First-principles data

Within DFT-r2SCAN, thulium zirconium nitride (Tm4ZrN5) (I4/m) is found to have a ρ of 10.51 g/cm3, a decomposition energy ΔEd (compound minus competing phases) of 1 meV/atom and a total density of states (TDOS) at EF of 0.14 per eV per atom.
Within DFT-r2SCAN, the Mn-V-Al compound Mn2VAl (Fm-3m) is found to have a ρ of 5.62 g/cm3, a decomposition energy ΔEd (compound minus competing phases) of -32 meV/atom, a cohesive energy of 4.04 eV atom⁻¹ and a total density of states (TDOS) at EF of 0.42 per eV per atom.
LaGaOSe2 (Pca21) was studied in DFT-r2SCAN, where its ρ equals 5.76 g/cm3, its decomposition energy ΔEd (compound minus competing phases) equals -12 meV/atom and its cohesive energy equals 4.99 eV atom⁻¹.
TiMo(PO4)3 (R3c) was studied in DFT-r2SCAN, where its ρ equals 3.09 g/cm3, its decomposition energy ΔEd (compound minus competing phases) equals 24 meV/atom and its cohesive energy equals 5.69 eV atom⁻¹.
Within DFT-r2SCAN, La3N2Se (P-3m1) is found to have a ρ of 6.74 g/cm3, a decomposition energy ΔEd (compound minus competing phases) of -5 meV/atom, a cohesive energy of 5.76 eV atom⁻¹ and a total density of states (TDOS) at EF of 0.23 per eV per atom.
Sc7Ru2Te2 (Imm2) was studied in DFT-HSE06, where its ρ equals 5.31 g/cm3 and its decomposition energy ΔEd (compound minus competing phases) equals 47 meV/atom.
Within DFT-r2SCAN, magnesium mercury selenide (Mg3Hg2Se5) (Imm2) is found to have a ρ of 5.25 g/cm3, a decomposition energy ΔEd (compound minus competing phases) of 15 meV/atom and a cohesive energy of 2.84 eV atom⁻¹.
manganese iron phosphide (MnFeP2) (Pmc21) was studied in r2SCAN+rVV10, where its ρ equals 6.11 g/cm3, its decomposition energy ΔEd (compound minus competing phases) equals 4 meV/atom, its cohesive energy equals 4.41 eV atom⁻¹ and its total density of states (TDOS) at EF equals 0.32 per eV per atom.
Al2Ge4O10(O2) (P-1) was studied in r2SCAN+rVV10, where its ρ equals 3.94 g/cm3, its decomposition energy ΔEd (compound minus competing phases) equals 141 meV/atom and its cohesive energy equals 5.29 eV atom⁻¹.
rutile SnO2 (P42/mnm) was studied in DFT-r2SCAN, where its ρ equals 6.91 g/cm3 and its decomposition energy ΔEd (compound minus competing phases) equals -516 meV/atom. Measurements on it find a density of 6950 kg/m³ (tetragonal, 293 K).
Within DFT-r2SCAN, the Y-Co-Ga compound YCo2Ga3 (Cmcm) is found to have a ρ of 7.37 g/cm3, a decomposition energy ΔEd (compound minus competing phases) of 53 meV/atom, a cohesive energy of 4.09 eV atom⁻¹ and a total density of states (TDOS) at EF of 0.52 per eV per atom.
Within DFT-r2SCAN, Cs2LiTbCl6 (Fm-3m) is found to have a ρ of 3.69 g/cm3 and a decomposition energy ΔEd (compound minus competing phases) of -19 meV/atom.
the La-Pd-Al compound LaPd2Al2 (P4/nmm) was studied in DFT-r2SCAN, where its ρ equals 6.83 g/cm3, its decomposition energy ΔEd (compound minus competing phases) equals 0 meV/atom, its cohesive energy equals 4.75 eV atom⁻¹ and its total density of states (TDOS) at EF equals 0.71 per eV per atom.
Within r2SCAN+rVV10, Ag2PbTe2S (Cmc21) is found to have a ρ of 6.39 g/cm3, a decomposition energy ΔEd (compound minus competing phases) of 198 meV/atom and a cohesive energy of 2.97 eV atom⁻¹.
Within DFT-r2SCAN, strontium hafnium oxide (Sr4HfO6) (R-3c) is found to have a ρ of 6.02 g/cm3, a decomposition energy ΔEd (compound minus competing phases) of 66 meV/atom and a cohesive energy of 6.00 eV atom⁻¹.
Na2Ga2Ge (Cmcm) was studied in DFT-r2SCAN, where its ρ equals 3.66 g/cm3, its decomposition energy ΔEd (compound minus competing phases) equals 81 meV/atom, its cohesive energy equals 2.48 eV atom⁻¹ and its total density of states (TDOS) at EF equals 0.33 per eV per atom.